Crystal  System  Method  Remark  Result
amorphous In-Ga-Zn-O (In:Ga:Zn = 2:1:1)  In atom (bonded to 5 O; 2.90 Å from the defect) at interstitial H (charge -1; as H on metal; nearest metals Ga at 1.5 Å, In at 2.3 Å, In at 2.9 Å, In at 3.1 Å and In at 3.3 Å)  HSE06 on r2SCAN geometries  such values missed their lab check, which had only other elements; a learned potential made the glass; usually not the lowest form at this charge; includes a lasting rearrangement of the glass  C_Q(¹¹⁵In) 226 MHz
amorphous InGaZnO4 (a-InGaZnO4)  In atom (bonded to 6 O at 2.11 to 2.40 Å), pristine, quenched model 8  r2SCAN with semicore states  such values missed their lab check, which had only other elements; a learned potential made the glass  C_Q(¹¹⁵In) 157 MHz
amorphous In-Ga-Zn-O (In:Ga:Zn = 3:1:1)  In atom (bonded to 5 O; 3.89 Å from the defect) at an O vacancy (charge 0; the missing O was bonded to 2 In and 1 Ga; nearest metals Ga at 1.6 Å, In at 1.9 Å, In at 2.6 Å, In at 3.5 Å and In at 3.7 Å)  LAK on r2SCAN geometries  such values missed their lab check, which had only other elements; a learned potential made the glass; it may ionize in a larger cell  C_Q(¹¹⁵In) 135 MHz
amorphous In-Ga-Zn-O (In:Ga:Zn = 1:1:2)  In atom (with a share of the trapped electrons; neighbours O at 2.05, 2.12, 2.22 and 2.36 Å; nearest metal In at 2.74 Å; 2.78 Å from the defect) at interstitial H (charge -1; as a hydroxyl; nearest metals Ga at 2.4 Å, In at 2.7 Å, In at 2.8 Å, Zn at 3.0 Å and In at 3.0 Å)  DFT-r2SCAN  such values missed their lab check, which had only other elements; a learned potential made the glass; it may ionize in a larger cell; metals trap two of the electrons, and in HSE06 such forms are almost never as stable as charge +1; includes a lasting rearrangement of the glass  C_Q(¹¹⁵In) -347 MHz; EFG asymmetry parameter η 0.60
amorphous In-Ga-Zn-O (In:Ga:Zn = 4:2:3)  In atom (bonded to 5 O; to 6 O without the defect; 2.18 Å from the defect) at an O vacancy holding one H (charge -1; as H on metal; the missing O was bonded to 3 In and 1 Zn; nearest metals In at 1.9 Å, In at 2.2 Å, In at 2.2 Å, In at 2.4 Å and Zn at 2.9 Å)  LAK on r2SCAN geometries  such values missed their lab check, which had only other elements; a learned potential made the glass; it may ionize in a larger cell; metals trap two of the electrons, and in HSE06 such forms are almost never as stable as charge +1  C_Q(¹¹⁵In) 192 MHz
amorphous InGaO_x (In/Ga = 1/1)  In atom (bonded to 5 O; 3.86 Å from the defect) at interstitial H (charge -1; as a hydroxyl; nearest metals Ga at 2.5 Å, In at 2.6 Å, Ga at 2.8 Å, In at 3.2 Å and In at 3.3 Å)  HSE06 on r2SCAN geometries  such values missed their lab check, which had only other elements; a learned potential made the glass; metals trap two of the electrons, and in HSE06 such forms are almost never as stable as charge +1  C_Q(¹¹⁵In) 299 MHz
amorphous In-Ga-Zn-O (In:Ga:Zn = 10:1:1)  In atom (bonded to 6 O; 3.69 Å from the defect) at an O vacancy holding one H (charge -1; as H on metal; the missing O was bonded to 4 In; nearest metals In at 1.7 Å, In at 1.9 Å, In at 2.2 Å, In at 3.1 Å and In at 3.7 Å)  LAK on r2SCAN geometries  such values missed their lab check, which had only other elements; a learned potential made the glass; it may ionize in a larger cell; metals trap two of the electrons, and in HSE06 such forms are almost never as stable as charge +1  C_Q(¹¹⁵In) 76 MHz
amorphous In-Ga oxide (In:Ga = 3:1)  In atom (bonded to 6 O; 3.69 Å from the defect) at an O vacancy holding two H (charge +2; as one H on metal and a hydroxyl; the missing O was bonded to 2 In and 2 Ga; nearest metals Ga at 2.0 Å, In at 2.2 Å, Ga at 2.2 Å, In at 2.7 Å and Ga at 3.4 Å)  HSE06 on r2SCAN geometries  such values missed their lab check, which had only other elements; a learned potential made the glass  C_Q(¹¹⁵In) -267 MHz
amorphous InZnO_x (In/Zn = 5/1)  In atom (bonded to 5 O; 3.44 Å from the defect) at an O vacancy holding one H (charge +1; as H on metal; the missing O was bonded to 3 In; nearest metals In at 2.1 Å, In at 2.3 Å, In at 2.5 Å, In at 3.1 Å and In at 3.2 Å)  LAK on r2SCAN geometries  such values missed their lab check, which had only other elements; a learned potential made the glass  C_Q(¹¹⁵In) -237 MHz
amorphous In-Ga-Zn oxide (In:Ga:Zn = 1:2:1)  In atom (bonded to 6 O at 2.06 to 2.61 Å), defect-free, quenched sample 1  r2SCAN with semicore states  such values missed their lab check, which had only other elements; a learned potential made the glass  C_Q(¹¹⁵In) 248 MHz
amorphous In-Ga-Zn-O (In:Ga:Zn = 1:3:6)  In atom (bonded to 5 O; 2.65 Å from the defect) at interstitial H (charge +1; as a hydroxyl; nearest metals Ga at 2.4 Å, In at 2.6 Å, In at 2.6 Å, Zn at 2.7 Å and Zn at 2.9 Å)  HSE06 on r2SCAN geometries  such values missed their lab check, which had only other elements; a learned potential made the glass  C_Q(¹¹⁵In) 265 MHz
amorphous InGaO_x (In/Ga = 2/1)  In atom (bonded to 5 O; 3.91 Å from the defect) at an O vacancy holding one H (charge +1; as H on metal; the missing O was bonded to 1 In and 2 Ga; nearest metals Ga at 2.1 Å, Ga at 2.5 Å, In at 3.1 Å, Ga at 3.2 Å and Ga at 3.6 Å)  LAK on r2SCAN geometries  such values missed their lab check, which had only other elements; a learned potential made the glass  C_Q(¹¹⁵In) 210 MHz